Crystal	Symmetry	Method	E_f [eV atom⁻¹]
orthorhombic Pb8SSe7	Pmmm, #47	rev-vdW-DF2	-0.58
monoclinic Ti2Hf2S7Se	Cm, #8	PBEsol	-1.43